At the B3LYP-D4/C-PCM with no outer waters level, aqueous-phase [InI2(H2O)4]+ (distorted coordination octahedron, total spin 0) shows a length of the O–H bond to the most positive H atom of 0.974 Å, a vibrational zero-point energy of 261.0 kJ/mol and a coordination number of indium of 6. At the B3LYP-D4/C-PCM with no outer waters level, the aqueous species Ru(C2H8N2)2(OH)(H2O)²⁺ (octahedral, doublet, ligand bound by 4 amine N; ligand, in any protonation state: ethylenediamine) shows a length of the O–H bond to the most positive H atom of 0.971 Å, a vibrational zero-point energy of 717.2 kJ/mol and a coordination number of ruthenium of 6.